Within r²SCAN, Mn4As3P in Pmm2 is found to have a stiffness coefficient c44 of 62.0 GPa, a stiffness coefficient c55 of 36.6 GPa and a stiffness coefficient c66 of 62.8 GPa.
Within r²SCAN, Ag2SiS3 in P21/c is found to have a stiffness coefficient c11 of 59.2 GPa, a stiffness coefficient c12 of 37.2 GPa, a stiffness coefficient c13 of 32.0 GPa, a stiffness coefficient c22 of 66.7 GPa, a stiffness coefficient c23 of 33.4 GPa and a stiffness coefficient c33 of 53.0 GPa.
PrCo2Ge2 in I4/mmm was studied in r²SCAN, where its stiffness coefficient c11 equals 209 GPa, its stiffness coefficient c12 equals 48.6 GPa, its stiffness coefficient c13 equals 79.6 GPa, its stiffness coefficient c33 equals 167 GPa, its stiffness coefficient c44 equals 81.7 GPa and its stiffness coefficient c66 equals 72.5 GPa.
AlCoFe2 in Immm, no. 71 was studied in r²SCAN, where its stiffness coefficient c11 equals 211 GPa, its stiffness coefficient c12 equals 120 GPa, its stiffness coefficient c13 equals 133 GPa, its stiffness coefficient c22 equals 321 GPa, its stiffness coefficient c23 equals 38.7 GPa and its stiffness coefficient c33 equals 303 GPa.
Within r2SCAN+rVV10, C16H13ClOS in Cc is found to have a stiffness coefficient c44 of 5.8 GPa, a stiffness coefficient c55 of 2.6 GPa, a stiffness coefficient c66 of 2.2 GPa, a stiffness coefficient c15 of -1.0 GPa, a stiffness coefficient c25 of 0.0 GPa and a stiffness coefficient c35 of -0.4 GPa.
cupromolybdite (Cu3Mo2O9) was studied in r²SCAN, where its stiffness coefficient c44 equals 31.7 GPa, its stiffness coefficient c55 equals 19.1 GPa and its stiffness coefficient c66 equals 30.7 GPa.
Ag6SnTe4 in Fmm2 was studied in r2SCAN+rVV10, where its stiffness coefficient c11 equals 58.1 GPa, its stiffness coefficient c12 equals 41.4 GPa, its stiffness coefficient c13 equals 43.0 GPa, its stiffness coefficient c22 equals 67.8 GPa, its stiffness coefficient c23 equals 47.7 GPa and its stiffness coefficient c33 equals 81.5 GPa.
AuFNi in Pmn2_1, no. 31 was studied in r²SCAN, where its stiffness coefficient c44 equals 61.5 GPa, its stiffness coefficient c55 equals 21.7 GPa and its stiffness coefficient c66 equals 28.4 GPa.
CaN2Ti in Pna2_1, no. 33 was studied in r²SCAN, where its stiffness coefficient c44 equals 74.2 GPa, its stiffness coefficient c55 equals 61.2 GPa and its stiffness coefficient c66 equals 53.0 GPa.
Within r²SCAN, InAl2P3 in Cc is found to have a stiffness coefficient c46 of -13.6 GPa.
Within r²SCAN, Mg12RhZn6 in R-3, no. 148 is found to have a stiffness coefficient c11 of 100 GPa, a stiffness coefficient c12 of 43.1 GPa, a stiffness coefficient c13 of 27.6 GPa, a stiffness coefficient c33 of 91.0 GPa, a stiffness coefficient c44 of 17.4 GPa and a stiffness coefficient c14 of 4.6 GPa.
C24H32FeN8O4 in P-1, no. 2 was studied in r2SCAN+rVV10, where its stiffness coefficient c45 equals 0.2 GPa, its stiffness coefficient c46 equals 0.2 GPa and its stiffness coefficient c56 equals 0.0 GPa.
Within r²SCAN, YPd3Si in P4mm is found to have a stiffness coefficient c11 of 188 GPa, a stiffness coefficient c12 of 89.0 GPa, a stiffness coefficient c13 of 121 GPa, a stiffness coefficient c33 of 211 GPa, a stiffness coefficient c44 of 51.8 GPa and a stiffness coefficient c66 of 58.8 GPa.
Within r2SCAN+rVV10, KFe4HC13O13 in Cc is found to have a stiffness coefficient c11 of 28.8 GPa, a stiffness coefficient c12 of 9.5 GPa, a stiffness coefficient c13 of 9.6 GPa, a stiffness coefficient c22 of 23.3 GPa, a stiffness coefficient c23 of 12.1 GPa and a stiffness coefficient c33 of 31.1 GPa.
Nb2Se3 in P21/m was studied in r²SCAN, where its stiffness coefficient c11 equals 109 GPa, its stiffness coefficient c12 equals 33.9 GPa, its stiffness coefficient c13 equals 47.6 GPa, its stiffness coefficient c22 equals 152 GPa, its stiffness coefficient c23 equals 49.3 GPa and its stiffness coefficient c33 equals 142 GPa.
MgHf2Pt2 in P4/mbm was studied in r²SCAN, where its stiffness coefficient c11 equals 193 GPa, its stiffness coefficient c12 equals 132 GPa, its stiffness coefficient c13 equals 127 GPa, its stiffness coefficient c33 equals 212 GPa, its stiffness coefficient c44 equals 58.2 GPa and its stiffness coefficient c66 equals 72.7 GPa.
Within r²SCAN, Ir2WZn in P4/mmm, no. 123 is found to have a stiffness coefficient c11 of 532 GPa, a stiffness coefficient c12 of 130 GPa, a stiffness coefficient c13 of 198 GPa, a stiffness coefficient c33 of 350 GPa, a stiffness coefficient c44 of 167 GPa and a stiffness coefficient c66 of 117 GPa.
Within r2SCAN+U, K2Mn(CO3)2 in R-3m is found to have a stiffness coefficient c11 of 152 GPa, a stiffness coefficient c12 of 57.8 GPa, a stiffness coefficient c13 of 34.8 GPa, a stiffness coefficient c33 of 59.9 GPa, a stiffness coefficient c44 of 8.7 GPa and a stiffness coefficient c14 of 0.5 GPa.
Within r²SCAN, Ga4Ir3Ru in Pmmm, no. 47 is found to have a stiffness coefficient c11 of 387 GPa, a stiffness coefficient c12 of 171 GPa, a stiffness coefficient c13 of 168 GPa, a stiffness coefficient c22 of 372 GPa, a stiffness coefficient c23 of 191 GPa and a stiffness coefficient c33 of 367 GPa.
Within r²SCAN, Ba3WO6 in P1 is found to have a stiffness coefficient c44 of 38.6 GPa, a stiffness coefficient c55 of 30.5 GPa, a stiffness coefficient c66 of 42.2 GPa, a stiffness coefficient c14 of 1.2 GPa, a stiffness coefficient c15 of -5.2 GPa and a stiffness coefficient c16 of 6.2 GPa.
Within r²SCAN, Ca2Ga2Ni in C2/m, no. 12 is found to have a stiffness coefficient c11 of 62.0 GPa, a stiffness coefficient c12 of 41.5 GPa, a stiffness coefficient c13 of 30.6 GPa, a stiffness coefficient c22 of 73.3 GPa, a stiffness coefficient c23 of 54.9 GPa and a stiffness coefficient c33 of 89.5 GPa.
Ba3O6Sb in P2_1/c, no. 14 was studied in r²SCAN, where its stiffness coefficient c46 equals 7.5 GPa.
BaCu4P2Sb in P4/mmm, no. 123 was studied in r²SCAN, where its stiffness coefficient c11 equals 144 GPa, its stiffness coefficient c12 equals 20.7 GPa, its stiffness coefficient c13 equals 57.6 GPa, its stiffness coefficient c33 equals 103 GPa, its stiffness coefficient c44 equals 36.4 GPa and its stiffness coefficient c66 equals 20.3 GPa.
InMnS3Zr in Cmcm, no. 63 was studied in r²SCAN, where its stiffness coefficient c44 equals 10.6 GPa, its stiffness coefficient c55 equals 29.9 GPa and its stiffness coefficient c66 equals 19.7 GPa.